Task: estimate the DFT (PBEsol) result for WIr3 [Pm-3m].
Answer: density of electronic states g(E) within roughly 0.4 eV on either side of the Fermi level 0.744 states/eV per atom

Q: What does HSE06 hybrid DFT give for a neutral Sc-on-Zn antisite (site 2 of 3) in Sc3Pd2Zn7 [C2/m] (36-atom cell)?
A: The density of electronic states g(E) within roughly 0.4 eV on either side of the Fermi level is 0.523 states/eV per atom.